* AuSn (R-3m): r2SCAN meta-GGA energy of formation -0.1 eV/atom; vs measured: AuSn (Δ, P63/mmc): formation enthalpy = -30.45 kJ/mol (273 K)